First-principles data

formula & case & functional & remark & threshold recoil energy E$_{th}$ [eV] & threshold recoil energy divided by the unrelaxed removal energy \\
\hline
Si(111), with one H on each top Si atom, then modified (H replaced by Br: 7.8 per nm²) & recoil ejection of Br from the surface, kick along the outward normal to the Br atom, which has 1 Br-Si bond to the surface and is outermost, 1.15 nm² cell at 0 K & r²SCAN molecular dynamics & this method missed its lab check on differences between elements' cohesive energies & 4.58 & 1.34 \\
hydroxylated monoclinic HfO2(-111), with 2.3 terminal OH and 2.3 bridging OH per nm² & recoil ejection of OH from the surface, kick along the outward normal to the group OH as a whole, which has 1 O-Hf bond to the surface and whose O lies 0.57 Å below the highest atom, 1.31 nm² cell at 0 K & r²SCAN molecular dynamics & not checked against measurements; the fragment may still share charge with the slab where its flight was stopped; the threshold for a recoil of one of its atoms alone could be quite different & 6.44 & 1.08 \\
single WSe$_2$ sheet & recoil ejection of Se from the surface, outermost Se atom with 3 Se-W bonds to the surface, recoil along the outward surface normal, 1.51 nm² cell, 0 K & r²SCAN molecular dynamics & not checked against measurements & 6.07 & 1.04 \\
Si0.5Ge0.5(100)-(2×1), with one H on each dimer atom & recoil ejection of GeH from the surface, kick 25° from the outward normal at a random open azimuth to the group GeH as a whole, which has 2 Ge-Ge and 1 Ge-Si bonds to the surface and whose Ge lies 1.45 Å below the highest atom, 1.22 nm² cell at 0 K & r²SCAN molecular dynamics & not checked against measurements & 8.10 & 1.34 \\
β-Si$_3$N$_4$(0001) covered with NH$_2$ (6.0 nm⁻²) and NH (6.0 nm⁻²) & recoil ejection of H from the surface, outermost H atom with 1 H-N bond to the surface, recoil along the outward surface normal, 1.50 nm² cell, 0 K & r²SCAN molecular dynamics & not checked against measurements & 5.12 & 1.05 \\
clean (100) surface of germanium with buckled dimers in a p(2×2) arrangement & recoil ejection of Ge from the surface, kick along the outward normal to the Ge atom, which has 4 Ge-Ge bonds to the surface and lies 1.62 Å below the highest atom, 1.28 nm² cell at 0 K & r²SCAN molecular dynamics & this method missed its lab check on differences between elements' cohesive energies; it probably has to squeeze past another atom & 8.82 & 1.33 \\